HSE06-D3(BJ)//r2SCAN+rVV10 run on a-Si3N4 with 4.3 NH2/nm² and 4.3 NH/nm², etch step (*N)SiF3 + HF(g) + HF(g) → *NH + HF(g) + SiF4(g) (HF breaking the last Si-N back bond, with a second HF as the proton's relay; once the site has reacted with 2 HF), at the Si that starts bonded to F at 1.57, F at 1.58, F at 1.59 and N at 1.68 Å, whose 1.68 Å bond breaks, 1.16 nm² cell (remark: not checked against measurements; a better way to the gas may need less; its edge-sharing tetrahedra may be unusually reactive; one patch of a glass that a learned potential made; one site of one small amorphous model; the by-product is still bonded; the reference surface relaxed to a lower form; the surface is metastable, as it has a lower form) finished: desorption energy E_des of both gas-phase products = 0.71 eV
ωB97M-V//r2SCAN+rVV10 run on α-cristobalite SiO2(101) with 2.4 OSiMe3 and 2.4 OH per nm², etch step (*O)Si(CH3)3 + HF(g) + MeOH(g) → (*O)SiF(CH3)2 + CH3OH(g) + CH4(g) (HF replacing CH3, with MeOH as the proton's relay), 1.63 nm² cell (remark: not checked against measurements; a better way to the gas may need less) finished: desorption energy of the two gaseous products together = 0.94 eV
RPBE//r2SCAN+rVV10 run on hydroxylated monoclinic ZrO2(-111) with 2.3 terminal OH, 2.3 bridging OH and 2.3 H2O per nm², etch step *Zr + *OH + HF(g) + NH3(g) → *Zr-F + H2O(g) + NH3(g) (HF turning OH into H2O, with NH3 as the proton's relay), 1.33 nm² cell (remark: not checked against measurements; a better way to the gas may need less; the product is barely a minimum) finished: desorption energy E_des of both gas-phase products = 0.76 eV